First-principles data

MoSTe (space group P-3m1), 2D form, number of layers: 2
functional: LDA
electron affinity: 5.19 eV

Y2O3 (yttrium oxide) (space group R-3c), (0001) face, film 7.6 angstroms in thickness
functional: LDA
electron affinity: 1.09 eV
experimental value: Y2O3 (Ia-3): electron affinity = 1.84 eV

PtS2 (platinum disulfide), 2D form
functional: rSCAN
electron affinity: 4.72 eV

In2S3 (space group R-3), (11-20) surface, 6.5 Å film
functional: HSE06
electron affinity: 4.22 eV

NaLaTe2 (space group R-3m), (10-10) surface, 7.9 Å film
functional: SCAN
electron affinity: 3.57 eV

AlGa2Sb3(1 0 0) surface (space group I-4m2), film 8.8 angstroms in thickness
functional: r2SCAN
electron affinity: 3.99 eV

2H delafossite AlAuO2(11-20) surface, film 5.9 angstroms in thickness
functional: PBE
electron affinity: 4.11 eV

GeCrTe3 (space group R-3), sheet, 2 layers
functional: HSEsol
electron affinity: 4.39 eV

zinc blende ZnO(1 1 0) surface, film 8.2 angstroms in thickness
functional: PBE+D3(BJ)+U
electron affinity: 4.59 eV
experimental value: ZnO (wurtzite, P63mc): electron affinity = 4.35 eV

GeSe (germanium selenide), 2D form
functional: LDA
electron affinity: 3.52 eV

rock salt scandium nitride(1 1 0) surface, film 9.5 angstroms in thickness
functional: LDA
electron affinity: 3.38 eV

AlB2P3(11-20) surface (space group P3m1), film 6.8 angstroms in thickness
functional: r2SCAN
electron affinity: 4.64 eV

chalcopyrite CuGaSe2 (space group I-42d), (110) surface, 4.0 Å film
functional: LDA
electron affinity: 3.78 eV
experimental value: CuGaSe2 (I-42d): electron affinity = 4 eV

Hg3Cd2SeTe4(1 0 0) surface (space group Imm2), film 9.1 angstroms in thickness
functional: PBE
electron affinity: 4.20 eV

GeSSe (space group P3m1), 2D form, number of layers: 3
functional: PBEsol0
remark: doubtful: the step to a band edge, which was taken from another method's bands, may not hold here
electron affinity: 5.95 eV

Sn2S3Se (space group C2/m), sheet, 2 layers
functional: LDA
electron affinity: 5.51 eV